Simulation summary

[r²SCAN+rVV10] polar orthorhombic (Pca21) HfO2 with Gd on 12.5% of the cation sites, Si on 6.25% of the cation sites and compensating vacancies on 3.12% of the O sites, stress-free, one quasi-random Hf26Gd4Si2O62 cell (remark: the polar phase is strongly distorted): density = 9.586 g/cm³, effective polar-mode frequency = 219 1/cm
[r²SCAN+rVV10] Sc-doped wurtzite GaN with Sc on 16.7% of cation sites, (0001) film, +3% epitaxial strain, one Ga40Sc8N48 SQS supercell: density = 5.416 g/cm³, effective polar phonon frequency perpendicular to the c axis = 507 1/cm, c-axis effective polar phonon wavenumber = 460 1/cm
[r²SCAN+rVV10] polar Pca2₁ orthorhombic HfO2, (111) growth plane, 0% biaxial strain: density = 10.560 g/cm³, effective polar-mode frequency = 312 1/cm
[r²SCAN+rVV10] tetragonal (P42/nmc) HfO2 with La on 6.25% of the cation sites and F on 3.12% of the anion sites, stress-free, one quasi-random Hf30La2O62F2 cell (remark: the tetragonal cell is distorted, and is tetragonal only on average): density = 10.219 g/cm³, effective polar-mode frequency = 179 1/cm
[r²SCAN+rVV10] polar orthorhombic (Pca21) Hf0.5Zr0.5O2 with Sc on 18.8% of the cation sites and compensating vacancies on 4.69% of the O sites, zero pressure, one Hf13Zr13Sc6O61 SQS (remark: the polar phase is strongly distorted; a more distorted form of the stress-free polar phase is lower): density = 7.428 g/cm³, effective polar-mode frequency = 260 1/cm
[rev-vdW-DF2] solid Sn(C5H11)2Cl2 (C5H11 has SMILES [CH2-]CCCC), molecular crystal, space group P212121, 4 formula units per primitive cell, an ordered model of a disordered crystal: density = 1.590 g/cm³, shortest unit-cell edge = 6.522 Å, second-longest unit-cell edge = 8.714 Å, longest cell axis length = 24.389 Å
[rev-vdW-DF2] solid In(C6H13O)3(C7H10N2) (C6H13O has SMILES CCC(C)([O-])CC, C7H10N2 has SMILES CN(C)c1ccncc1), P21/c phase, molecular solid, 4 formula units in each primitive cell: density = 1.321 g/cm³, lattice parameter along the unique axis = 15.698 Å
[rev-vdW-DF2] solid Ru(C8H10O)(acac)2 (C8H10O has SMILES C1=CC2CC=CC(C1)O2), P-1 phase, molecular solid, 2 formula units in each primitive cell: density = 1.694 g/cm³
[PBEsol] Ti (titanium) [P6_3/mmc], randomly located nitrogen interstitial defects (N_i), N_defects/N_sites = 6.2/100: density = 4.76 g/cm³, volume change relative to the perfect crystal with the same number of lattice sites (uncertainty at least 0.5 percentage points) = 1.7 %
[r²SCAN+rVV10] Ga/Ta co-doped tetragonal Hf0.5Zr0.5O2 (P42/nmc) with 12.5% Ga and 12.5% Ta on the cation sites, zero pressure, one Hf12Zr12Ga4Ta4O64 SQS (remark: the tetragonal cell is distorted, and is tetragonal only on average): density = 8.283 g/cm³
[PBEsol] W (wolfram) [Im-3m], P randomly substituted for W, N_defects/N_sites = 6.0/100: density = 18.9 g/cm³, volume change relative to the perfect crystal with the same number of lattice sites (uncertainty at least 0.5 percentage points) = -1.4 %
[rev-vdW-DF2] solid Ni(C12H28NP2Te)2 (C12H28NP2Te has SMILES CC(C)P(N=P([Te-])(C(C)C)C(C)C)C(C)C), molecular crystal, sp. gr. P-1, Z(primitive) = 1: density = 1.660 g/cm³, lowest optical phonon frequency at Γ = 30 1/cm
[rev-vdW-DF2] solid C5H10Ge (SMILES C#[C][Ge]([CH3])([CH3])[CH3]), molecular crystal, space group P21, 6 formula units per primitive cell, hypothetical packing copied from the Si analogue: density = 1.389 g/cm³, lattice parameter along the unique axis = 5.586 Å
[r²SCAN+rVV10] polar orthorhombic (Pca21) HfO2 with Mn on 3.12% of the cation sites and compensating vacancies on 1.56% of the O sites, stress-free, one quasi-random Hf31MnO63 cell: density = 10.331 g/cm³, effective polar-mode frequency = 309 1/cm
[r²SCAN+rVV10] polar orthorhombic (Pca21) ZrO2 with La on 6.25% of the cation sites and compensating vacancies on 1.56% of the O sites, (111) film, +1% epitaxial strain, one Zr30La2O63 SQS supercell: density = 5.972 g/cm³, effective polar-mode frequency = 280 1/cm
[PBEsol] WC (tungsten monocarbide) [P-6m2], random vacancies on the C sublattice, 5.9 defects per 100 lattice sites, i.e. 12% of the C sublattice: density = 15.8 g/cm³, volume change relative to the perfect crystal with the same number of lattice sites (uncertainty at least 0.5 percentage points) = -0.9 %
[r²SCAN+rVV10] La-doped wurtzite Al0.83Sc0.17N with La on 12.5% of cation sites, zero pressure, one Al34Sc8La6N48 SQS: density = 3.990 g/cm³, effective polar phonon frequency perpendicular to the c axis = 527 1/cm, c-axis effective polar phonon wavenumber = 445 1/cm
[r²SCAN+rVV10] t-phase Hf0.5Zr0.5O2 (P42/nmc) with 3.12% Zn (cation-site basis) and 1.56% compensating O vacancies (O-site basis), in-plane cell vectors of the polar phase's (111) plane scaled by -2% biaxial strain, own orientation of lowest energy, one special quasi-random Zr16Hf15ZnO63 cell (remark: the tetragonal cell is distorted, and is tetragonal only on average): density = 8.061 g/cm³, effective polar-mode frequency = 237 1/cm
[r²SCAN+rVV10] wurtzite Al0.67Sc0.33N with Ca on 8.33% of the cation sites and Si on 8.33% of the cation sites, stress-free, one quasi-random Al24Sc16Si4Ca4N48 cell: density = 3.355 g/cm³, effective polar phonon frequency perpendicular to the c axis = 576 1/cm, c-axis effective polar phonon wavenumber = 467 1/cm
[r²SCAN+rVV10] erbium-doped HfO2, monoclinic P21/c polymorph, 6.25% cation-site substitution, 1.56% of O sites vacant as compensation, in-plane cell vectors of the polar phase's (001) plane scaled by +2% biaxial strain, own orientation of lowest energy, one special quasi-random Hf30Er2O63 cell: density = 9.985 g/cm³, effective polar-mode frequency = 342 1/cm
[r²SCAN+rVV10] wurtzite-type AlN with boron substituted on 16.7% and lutetium on 16.7% of the cation sites, zero pressure, one Al32B8Lu8N48 SQS: density = 4.925 g/cm³, effective polar phonon frequency perpendicular to the c axis = 587 1/cm, c-axis effective polar phonon wavenumber = 492 1/cm
[r²SCAN+rVV10] tin-doped Hf0.5Zr0.5O2, monoclinic P21/c polymorph, 6.25% cation-site doping, in-plane cell vectors of the polar phase's (111) plane scaled by 0% biaxial strain, own orientation of lowest energy, one special quasi-random Hf15Zr15Sn2O64 cell (remark: the monoclinic phase is strongly distorted): density = 7.810 g/cm³, effective polar-mode frequency = 285 1/cm
[r²SCAN+rVV10] polar orthorhombic (Pca21) HfO2 with Y on 6.25% of the cation sites, compensating vacancies on 1.56% of the O sites and uncompensated vacancies on 1.56% of the O sites, stress-free, one quasi-random Hf30Y2O62 cell: density = 10.142 g/cm³, effective polar-mode frequency = 307 1/cm
[r²SCAN+rVV10] tetragonal HfO2:C (P42/nmc, C at 3.12% of cations), zero pressure, one Hf31CO64 SQS (remark: the tetragonal cell is distorted, and is tetragonal only on average): density = 10.256 g/cm³, effective polar-mode frequency = 256 1/cm